DFT results

| Formula | System | Functional | Remark | Shift of the vacuum level by the adsorbate (relative to the adsorbate-free surface) [eV] |
|---|---|---|---|---|
| amorphous SiO2 with 4.1 OH per nm² | intact adsorbed acetic acid, coverage 0.69 per nm² | r²SCAN on r²SCAN+rVV10 geometries | one small patch, and a learned potential made the glass; the surface is metastable, as it has a lower form | 0.21 |